Computed values

- Ca2Pt2Zn3Ga intermetallic (Cm): DFT-r2SCAN width of the photon-energy range with hyperbolic dispersion 0.00 eV, average interband dielectric loss factor ε″ over the 800–2500 nm band 38
- α-Tl: DFT-r2SCAN width of the photon-energy range with hyperbolic dispersion 0.00 eV, average interband dielectric loss factor ε″ over the 800–2500 nm band 33